MgLi$_2$PbS$_4$ (I-42m) by MACE-MPA-0 (machine-learned potential) → ΔH$_f$ -0.9 eV atom⁻¹
Nb3TeBr7 (P3m1) by r²SCAN+D3(BJ) → ΔH$_f$ -1.2 eV atom⁻¹
Na$_2$SO$_4$-III by GGA-PBEsol → ΔH$_f$ -1.9 eV atom⁻¹; vs expt.: formation enthalpy -330.9 kcal/mol (III, 298 K)
Sc$_2$Ti$_6$AsP$_3$ (Amm2) by PET-OMAD-S (machine-learned potential) → ΔH$_f$ -1.1 eV atom⁻¹
TiMo$_2$Ge$_2$ (P4/mbm) by GGA-PBEsol → ΔH$_f$ -0.3 eV atom⁻¹
Ca$_2$CrAs$_3$ (P-1) by GAM (remark: doubtful: it relaxed to a cell whose proportions differ from the given one's by over 8%) → ΔH$_f$ -0.2 eV atom⁻¹
GeSe (F-43m) by r²SCAN+rVV10 → ΔH$_f$ 0.2 eV atom⁻¹; vs expt.: GeSe (Pnma): formation enthalpy -50.3 kJ/mol (298.15 K)
KAg$_2$TlSe$_2$ (P-3m1) by HSE → ΔH$_f$ -0.6 eV atom⁻¹
Ti$_2$NbVSi$_4$ (Pmmm) by r²SCAN → ΔH$_f$ -0.4 eV atom⁻¹
SrNbPS$_2$ (P4/mmm) by r²SCAN → ΔH$_f$ -1.2 eV atom⁻¹
HfPdAgAl (P-43m) by HSE (remark: doubtful: it includes the strain energy of another functional's geometry) → ΔH$_f$ -0.5 eV atom⁻¹
Bi2Ge2O7 (C2/m) by DFT-LDA → ΔH$_f$ -1.7 eV atom⁻¹
Sc2PtGa (P4/mmm) by r²SCAN → ΔH$_f$ -1.0 eV atom⁻¹
LaSc3As4 (Cmmm) by PET-OMat-S (machine-learned potential) → ΔH$_f$ -1.4 eV atom⁻¹
AlBr$_2$I (C2/m) by DFT-LDA (remark: doubtful: it includes the strain energy of another functional's geometry) → ΔH$_f$ -1.3 eV atom⁻¹
SrAs (C2/m) by optPBE-vdW (remark: doubtful: it includes the strain energy of another functional's geometry) → ΔH$_f$ -1.0 eV atom⁻¹
AgCu2BiSe4 (I-42m) by SG4 → ΔH$_f$ -0.1 eV atom⁻¹
Ge2NdPd2 (I4/mmm) by GGA-PBEsol → ΔH$_f$ -0.8 eV atom⁻¹
ordered Cd$_{0.5}$Hg$_{0.5}$Se (P3m1) by SCAN (remark: doubtful: it includes the strain energy of another functional's geometry) → ΔH$_f$ -0.5 eV atom⁻¹
MgPb3SnTe5 (R3m), R3m order with 7% unlike pairs by MACE-MPA-0 (machine-learned potential) → ΔH$_f$ -0.5 eV atom⁻¹
SrTe$_3$ (P-42$_1$m) by r²SCAN+D3(BJ) → ΔH$_f$ -1.0 eV atom⁻¹
CsHg$_2$InTe$_4$ (I222) by r²SCAN → ΔH$_f$ -0.6 eV atom⁻¹
D019 Fe3Sn (P63/mmc) by MS-PBEl (remark: doubtful: it includes the strain energy of another functional's geometry) → ΔH$_f$ 0.0 eV atom⁻¹
Hf2Nb2Si3 (C2/m) by PET-MAD-S 1.6 (machine-learned potential) → ΔH$_f$ -0.5 eV atom⁻¹